With DFT-PBEsol, we obtain for ordered In$_{0.5}$Ga$_{0.5}$Pd in Cmcm, no. 63 a density of states N(E) averaged over approximately E$_{F}$ ± 0.2 eV of 0.349 states/eV per atom.
With LAK, we obtain for MgGa$_{2}$ in P6/mmm, no. 191 a density of states N(E) averaged over approximately E$_{F}$ ± 0.2 eV of 0.286 states/eV per atom and a ⟨v$_{F}$⟩ of 13.84 10⁵ m/s.
With MGGAC, we obtain for HfNbC$_{2}$ in R$\bar{3}$m, no. 166 ((11$\bar{2}$0) plane strained biaxially by +1%) (remark: doubtful: the average over energy may be far from the value at the Fermi level itself, and can even change the other way) a density of states N(E) averaged over approximately E$_{F}$ ± 0.2 eV of 0.306 states/eV per atom.
With DFT-PBEsol, we obtain for MoAl$_{4}$ in I4/m, no. 87 a density of states N(E) averaged over approximately E$_{F}$ ± 0.2 eV of 0.519 states/eV per atom, an unscreened plasma energy averaged over polarisation directions of 2.705 eV, a Drude plasma frequency for light polarized in the basal plane of 2.756 eV, a free-carrier plasma energy in the c direction of 2.598 eV, a directionally averaged resistivity–mean free path product of 20.84 10⁻¹⁶ Ω m² and a ρλ perpendicular to the c-axis of 19.74 10⁻¹⁶ Ω m².
With DFT-PBEsol, we obtain for SrCdSn in P6$_{3}$mc, no. 186 a density of states N(E) averaged over approximately E$_{F}$ ± 0.2 eV of 0.106 states/eV per atom, a Voigt–Reuss–Hill shear modulus of 31.27 GPa, a Young's modulus E in the Hill approximation of 75.52 GPa, a stiffness matrix element C11 of 92.43 GPa, a stiffness matrix element C12 of 34.56 GPa and a stiffness matrix element C13 of 23.28 GPa.
Calculations on NdInOSe2 in P4/nmm with mTASK yield a density of states N(E) averaged over approximately E$_{F}$ ± 0.2 eV of 0.875 states/eV per atom, a spin polarisation in the vicinity of the Fermi level of 93.96 % and a highest spin magnetic moment among all atomic sites of 2.900 μB.
Calculations on Ni$_{2}$CuPb in I4/mmm, no. 139 with vdW-DF3-opt2 yield a density of states N(E) averaged over approximately E$_{F}$ ± 0.2 eV of 0.618 states/eV per atom and a ⟨v$_{F}$⟩ of 4.824 10⁵ m/s.
Calculations on ScNiMg in P$\bar{6}$2m, no. 189 with rev-vdW-DF2 yield a density of states N(E) averaged over approximately E$_{F}$ ± 0.2 eV of 0.905 states/eV per atom.
With DFT (LDA), we obtain for Ta$_{2}$C (tantalum hemicarbide) in R$\bar{3}$m, no. 166 a density of states N(E) averaged over approximately E$_{F}$ ± 0.2 eV of 0.606 states/eV per atom and a ⟨v$_{F}$⟩ of 3.946 10⁵ m/s.
Calculations on purple plague (AuAl$_{2}$) ((001) plane strained biaxially by -1.2%) with DFT-r2SCAN yield a density of states N(E) averaged over approximately E$_{F}$ ± 0.2 eV of 0.292 states/eV per atom, a ⟨v$_{F}$⟩ of 11.10 10⁵ m/s, a strain energy of 2.143 meV per atom and an average in-plane stress (tensile positive) of -1.556 GPa.
Calculations on SnPbGe$_{3}$Si$_{3}$ in Pm, no. 6 ((001) plane strained biaxially by +2%) with DFT-PBEsol yield a density of states N(E) averaged over approximately E$_{F}$ ± 0.2 eV of 0.075 states/eV per atom, a strain energy of 7.692 meV per atom and an average in-plane stress (tensile positive) of 2.456 GPa.
With GAM, we obtain for AlB2-type BaGa$_{2}$ a density of states N(E) averaged over approximately E$_{F}$ ± 0.2 eV of 0.830 states/eV per atom and a ⟨v$_{F}$⟩ of 3.270 10⁵ m/s.
With DFT (LDA), we obtain for AgCu$_{2}$In in Ama2, no. 40 a density of states N(E) averaged over approximately E$_{F}$ ± 0.2 eV of 0.321 states/eV per atom.
Calculations on Zr$_{2}$Nb$_{2}$CN$_{3}$ in Cmmm, no. 65 with DFT-PBEsol yield a density of states N(E) averaged over approximately E$_{F}$ ± 0.2 eV of 0.369 states/eV per atom, a Voigt–Reuss–Hill shear modulus of 166.5 GPa, a Young's modulus E in the Hill approximation of 417.0 GPa, a Poisson's ratio (Voigt–Reuss–Hill average) of 0.252, a longitudinal wave velocity of the polycrystalline aggregate of 8.067 km/s and a transverse elastic wave velocity in the polycrystal of 4.645 km/s.
With DFT-PBEsol, we obtain for VGeO$_{4}$ in I$\bar{4}$, no. 82 (uniaxially strained by -3% along [001]) a density of states N(E) averaged over approximately E$_{F}$ ± 0.2 eV of 0.470 states/eV per atom, a spin polarisation in the vicinity of the Fermi level of 99.97 %, a highest spin magnetic moment among all atomic sites of 0.738 μB, a strain energy of 1.925 meV per atom and a stress along the uniaxial loading direction (positive for tension) of -0.961 GPa.
Calculations on Mo$_{2}$NiRh in Pmm2, no. 25 (keeping the Mo$_{2}$IrRh lattice) with vdW-DF2 yield a density of states N(E) averaged over approximately E$_{F}$ ± 0.2 eV of 0.844 states/eV per atom and a ⟨v$_{F}$⟩ of 3.788 10⁵ m/s.